a-SiO₂ slab with 4.1 surface OH per nm², tetrakis(dimethylamido)hafnium adsorbed on a full inhibitor layer of butanoic acid (bound by nPrCOOH + OH* → C4H7O2* + H2O; 3.4 per nm²), less one molecule per cell,, 1.45 nm² cell
functional: transition-state theory on optB88-vdW//r²SCAN+rVV10
remark: not checked against measurements; one patch of a glass that a learned potential made; the slab has a lower form; with estimated vibrations
decadic logarithm of the molecular desorption rate constant in s⁻¹ at 150 °C: 8.4
decadic logarithm of the molecular desorption rate constant in s⁻¹ at 250 °C: 11.1
decadic logarithm of the molecular desorption rate constant in s⁻¹ at 350 °C: 12.9